Calculated properties

La2Bi3Te (space group P4mm) | r²SCAN+rVV10 (remark: the magnetic order is undecided) | net magnetic moment μ 0.00 μB per atom
Tl<sub>2</sub>GeTa<sub>2</sub>O<sub>4</sub>(BO<sub>4</sub>)(AsO<sub>4</sub>) (space group No. 19) | r²SCAN | bulk modulus 115 GPa
Pt<sub>3</sub>Zn<sub>2</sub>Te (space group No. 139), spin-orbit: if heavy | Ziman's formula (on r²SCAN's electron-phonon coupling, with PBEsol's spin-orbit correction) | (1/ρ)(dρ/dT) of the phonon-limited resistivity at 300 K in r2SCAN with any SOC correction 0.344 % per K
Sr<sub>2</sub>AgSc<sub>2</sub>Ge<sub>2</sub>VO<sub>12</sub> (space group No. 142), temperature: 300 | PBEsol | κ<sub>L</sub> in the highest-conductivity direction (BTE, PBEsol, 300 K) 1.38 W/m·K | average lattice thermal conductivity of the isotopically pure crystal at 300 K (BTE, PBEsol) 1.30 W/m·K | PBEsol-BTE ratio of four-phonon to total scattering for heat-transporting modes at T = 300 K 22.9 % | thermal-conductivity-weighted median phonon mean free path Λ<sub>50</sub> at 300 K (Boltzmann transport, PBEsol) 1.7 nm | phonon thermal conductivity in the a direction at 300 K from the BTE with PBEsol force constants 1.26 W/m·K | κ<sub>ph</sub>,b (300 K, PBEsol BTE) 1.26 W/m·K